Simulation summary

| crystal | space group | system | theory | remark | result |
|---|---|---|---|---|---|
| SiC | P6₃mc, no. 186 | interstitial Al at the core of the basal 90° Shockley partial dislocation with C core atoms, 4H polytype, Burgers vector 1/3⟨1-100⟩, line along ⟨11-20⟩, glide plane (0001), core structure: glide set, with the double-period reconstruction, one defect per 12.3 Å of line | HSE06 on r²SCAN geometries | the same calculation in r2SCAN missed its lab check in Si | defect–dislocation interaction energy, attraction counted as positive, Fermi energy 0.49 eV above the valence band edge 1.76 eV; defect–dislocation interaction energy, attraction counted as positive, Fermi energy 2.91 eV above the valence band edge 6.99 eV |
| Si | Fd-3m | O on Si's site at the 90° Shockley partial, Burgers vector 1/6⟨112⟩, line along ⟨110⟩, glide plane (111), core structure: glide set, with the double-period reconstruction, one defect per 15.4 Å of line | HSE06 on r²SCAN geometries | the same calculation in r2SCAN missed its lab check | defect–dislocation interaction energy, attraction counted as positive, Fermi energy 0.09 eV above the valence band edge 2.15 eV; defect–dislocation interaction energy, attraction counted as positive, Fermi energy 0.97 eV above the valence band edge 1.99 eV |
| GaAs | F-43m, no. 216 | substitutional Cr on the Ga site at the As-core undissociated 60° dislocation, Burgers vector 1/2⟨110⟩, line along ⟨110⟩, glide plane (111), core structure: glide set, with a 5/7 ring and a single period, one defect per 16.0 Å of line | HSE06 on r²SCAN geometries | the same calculation in r2SCAN missed its lab check in Si | defect–dislocation interaction energy, attraction counted as positive, Fermi energy 0.17 eV above the valence band edge 0.97 eV; defect–dislocation interaction energy, attraction counted as positive, Fermi energy 1.08 eV above the valence band edge 0.78 eV |
| InP | F-43m, no. 216 | Se_P at the In core of the 30° Shockley partial dislocation, Burgers vector 1/6⟨112⟩, line along ⟨110⟩, glide plane (111), core structure: glide set, with its core atoms paired along the line, one defect per 16.7 Å of line | DFT (r2SCAN) | this method missed its lab check in Si; includes the potential of a charged line, which depends on the cell | Eb to the dislocation (q = +1, Eb > 0 attractive) 0.29 eV |